First-principles data

Within PET-MAD-S 1.6 (machine-learned potential), HfCu2Zn (space group P4/mmm) is found to have a lowest Γ-point phonon frequency excluding acoustic modes (imaginary reported as negative) of 83.61 cm⁻¹.

Eu₃Mg₂Cu₂P₄ (space group P3̄m1, trigonal) (fixed Ba₃Mg₂Cu₂P₄ cell) was studied in r²SCAN, where its lowest Γ-point phonon frequency excluding acoustic modes (imaginary reported as negative) equals 40.18 cm⁻¹.

Ta₂TiW₃ (space group Cmmm, orthorhombic) was studied in GGA-PBEsol, where its lowest Γ-point phonon frequency excluding acoustic modes (imaginary reported as negative) equals 50.27 cm⁻¹, its electron-phonon coupling constant λ equals 0.649 and its electron MFP at room temperature equals 6.075 nm.

GeSi₃ (space group I4̄2d, tetragonal) was studied in HSE, where its lowest Γ-point phonon frequency excluding acoustic modes (imaginary reported as negative) equals 122.3 cm⁻¹.